Calculated properties

DFT-PBEsol run on Pb2HfSnO6 (P4mm) finished: lattice parameter along the a axis = 4.105 Å, lattice constant c = 8.237 Å, theoretical density = 9.663 g/cm³, avg. NN distance rNN = 2.138 Å, min. Sn–1NN distance = 1.996 Å, longest Sn–neighbour distance in the first coordination sphere = 2.105 Å
DFT-PBEsol run on MgZnO2 (R-3m) finished: lattice parameter along the a axis = 3.007 Å, lattice constant c = 14.62 Å, theoretical density = 5.295 g/cm³, avg. NN distance rNN = 2.111 Å, min. Zn–1NN distance = 2.141 Å, longest Zn–neighbour distance in the first coordination sphere = 2.141 Å